TaNbRh₄Al₆ in I4/mmm, tetragonal
functional: PET-OMat-S (machine-learned potential)
bulk modulus: 170 GPa

ScPdCuSn in F4̄3m, cubic
functional: HSE12s
bulk modulus: 119 GPa

Ga7PAs5Sb in R3m
functional: DFT (PBEsol)
bulk modulus: 67 GPa

TiIrCdAl in F4̄3m, cubic
functional: PET-OMat-S (machine-learned potential)
bulk modulus: 153 GPa

TaNbMoP₃ in R3, rhombohedral
functional: PET-OMAD-S (machine-learned potential)
bulk modulus: 195 GPa

Ti2NbAl9 in P-3m1
functional: DFT (PBEsol)
bulk modulus: 118 GPa

Al2Ga2SbAs3 in Pmm2
functional: PET-OMat-S (machine-learned potential)
bulk modulus: 58 GPa

V₂CuC in R3m, rhombohedral
functional: DFT (PBEsol)
bulk modulus: 187 GPa

Ti₂Sn₃S₁₀ in P3̄m1, trigonal
functional: HSE06+D3(BJ)
bulk modulus: 46 GPa

BaTl₂As₂ in R3̄m, rhombohedral
functional: DFT (PBEsol)
bulk modulus: 40 GPa

V5Pd in Cmmm
functional: PET-MAD-S 1.6 (machine-learned potential)
bulk modulus: 170 GPa

RbYLuF₇ in Amm2, orthorhombic
functional: PET-MAD-S 1.6+D3(BJ) (machine-learned potential)
bulk modulus: 65 GPa